Computed values

Ba3PbBi2O9 [C2/m] by r²SCAN, from the Fermi surface -> ⟨ω_p⟩ 2.35 eV
Rh3Pb2S2 [R-3m] by r²SCAN+rVV10, from the Fermi surface -> ⟨ω_p⟩ 2.83 eV
SrAg8Al4 [I4/mmm] by r²SCAN, from the Fermi surface -> ⟨ω_p⟩ 4.77 eV
HfTa3C2 [P-3m1] by r²SCAN, from the Fermi surface -> ⟨ω_p⟩ 3.03 eV
Sr3Nb5O15 [P4/mbm] by r²SCAN, from the Fermi surface -> ⟨ω_p⟩ 2.22 eV
Sc2In3 [P4/m] by r²SCAN, from the Fermi surface -> ⟨ω_p⟩ 3.22 eV
Ti5Se4 [I4/m] by r²SCAN, from the Fermi surface -> ⟨ω_p⟩ 1.43 eV
Ir3Au2 [R-3m] by r²SCAN, from the Fermi surface -> ⟨ω_p⟩ 6.35 eV